Simulation summary

Crystal, Space group, Method, C44 [GPa], ν_VRH, Polycrystalline longitudinal sound velocity [km/s], Polycrystalline transverse sound velocity [km/s], θD from the mean sound velocity [K]
YSeF, P-6m2, PET-MAD-S 1.6 (machine-learned potential), 41.34, 0.281, 5.280, 2.912, 366.4